First-principles data

Within DD-r²SCAN, a C–Zn defect pair (C_{O}–Zn_{Ga}) in β-Ga2O3 (C2/m, no. 12) (in its lowest form at each charge) (remark: the supercell may bias an open shell's anisotropy; not checked against measurements) is found to have a biaxial strain coefficient of the formation energy, (001) plane, tensile strain positive, charge state q = 0 of -224 meV/% and a ∂E_form/∂ε for [100] uniaxial loading with free lateral relaxation, tensile strain positive, charge 0 of -121 meV/%.
Within r²SCAN+rVV10, a free-standing (100) film of 6 cation layers cut from antipolar orthorhombic (Pbca) HfO2 (indexed on a 10.0 × 5.2 × 5.0 Å cell, with 2 × (O replaced by NH) on each face per 26 Å² cell) (remark: not checked against measurements; the bare film is only metastable; sensitive to the arrangement of H) is found to have an ionisation energy change ΔIE from the bare film (bulk band-edge reference, two-face average) of -1.64 eV.
Within PBEsol, Ta diffusion in bulk Ir (remark: the same calculation in r2SCAN missed its lab check) is found to have a relative energy of substitutional Ta, referenced to the most stable Ta state there of 0.00 eV and an E(Ta_Ir + V_Ir pair) − E(most stable Ta state there) of 1.79 eV.
Within r²SCAN with spin–orbit coupling + Boltzmann transport, WNi4 (I4/m) (remark: the same calculation in r2SCAN missed its lab check) is found to have a ρph along the a axis at 295 K of 36.7 μΩ cm, a ρc(295 K), phonon-limited of 19.3 μΩ cm and a direction-averaged phonon-limited resistivity at 295 K of 28.2 μΩ cm.